formula & space group & theory & result \\
\hline
KNb$_{6}$Se$_{8}$ (potassium niobium selenide) & P$\bar{6}$ & DFT (r2SCAN) & r2SCAN electron-phonon resistivity at 300 K in the lowest-resistivity direction 105.05 uOhm cm; r2SCAN electrical resistivity anisotropy ratio (max/min) 56.52; phonon-limited resistivity at 77 K from the Ziman formula (r2SCAN) 62.45 uOhm cm; temperature coefficient of the phonon-limited resistivity at 300 K in r2SCAN 0.346 % per K; Drude relaxation time at 300 K (r2SCAN) 4.0 fs; r2SCAN plasma frequency 1.99 eV \\
HfTi5N5 & C2/m & DFT (r2SCAN) & r2SCAN electron-phonon resistivity at 300 K in the lowest-resistivity direction 34.84 uOhm cm \\